| Formula | Symmetry | Functional | V/N [A^3/atom] |
|---|---|---|---|
| Fe2TeSe3 | Pm | PET-OMat-S (machine-learned potential) | 17.8 |